Simulation summary

crystal  symmetry  theory  result
orthorhombic Ni4Sb  #74  DFT-r2SCAN  average volume per atom 12 Å³ per atom
trigonal Ba3Cr2H12  #164  DFT-HSE06  computed E_g^dir 4.43 eV